ScHfCuGa (F-43m), (110) surface, 9.2 Å film
functional: r²SCAN
surface energy per unit area: 1.51 J m-2

CrPtNi₃ (C2/m), (010) surface, t_film = 5.4 Å
functional: HSE
remark: doubtful: it includes the strain energy of another functional's geometry
surface energy per unit area: 2.31 J m-2

Zr4NiCu (I422), neutral Ni vacancy, 24-atom cell
functional: GGA-PBEsol
DOS within ~0.4 eV of EF: 1.153 states/eV per atom

Zr₃TiS₈ (R3̄m), sheet, 1-layer slab
functional: HSE12s
computed lowest direct bandgap: 1.579 eV

Pb₄Sn₃S₇ (Imm2), neutral Pb-site vacancy (VPb) (site 3 of 4), supercell size: 28 atoms, reference: pure elements
functional: vdW-DF-cx
remark: doubtful: it includes the strain energy of another functional's geometry
defect formation enthalpy ΔHf: 2.35 eV

Hf₄GaAsN₂ (P6̄m2)
functional: r²SCAN
DOS within ~0.2 eV of EF: 0.305 states/eV per atom

Sc4AgZn2Al (R-3m)
functional: r²SCAN+SOC
computed bandgap: 0.00 eV

CaMgAuIn (C2/m), (110) surface, t_film = 12.4 Å
functional: HSE12s+SOC
E_vac − EF: 3.87 eV